Simulation summary

- (110) PdAuAgCu surface (No. 99), slab thickness = 6.1 Å: PET-MAD-S 1.6 (machine-learned potential) surface energy 1.34 J/m²
- (100) CaYZn4 surface (No. 71), slab thickness = 8.8 Å: r2SCAN+SOC surface energy 1.21 J/m²
- (101) TiNiGe2 surface (No. 129), slab thickness = 10.1 Å: AM05 (remark: doubtful: it includes the strain energy of another functional's geometry) surface energy 1.80 J/m²
- MgZnS2 (Pnma), (001) surface, 20.6 Å film: PBEsol+D3(BJ) (remark: doubtful: it includes the strain energy of another functional's geometry) surface energy 0.87 J/m²